DFT results

| compound | case | functional | remark | Bader electrons gained by the electrode from the defect |
|---|---|---|---|---|
| oxygen vacancy in a stack of a-HfO2 between two TiN(001) electrodes | interface 2, 2.2 Å from the electrode's outermost plane, site bonded to 3 Hf and 1 Ti, 8.6×10¹³ /cm² | PBEsol | one site in one model; the defect moves or rebonds away from this site | 1.01 |